Simulation summary

Task: estimate the HISS result for Sr on Hf's site in monoclinic HfO2 (P21/c) (net spin 2 μB at charge +2 and 1 μB at charge +1, in a metastable form at charge +2).
Answer: configuration-coordinate difference ΔQ between the q = +2 and q = +1 equilibrium geometries 3.70 amu^½ Å and maximum atomic displacement between charge states +2 and +1 0.17 angstrom